Computed values

ωB97X-D3(BJ) predicts that gaseous Se(tBu)2⁻ (doublet, in loosely held pieces, anion of: bis(tert-butyl)selenium) (remark: the ion is at best metastable) has a minimum Se-C distance of 1.978 Å.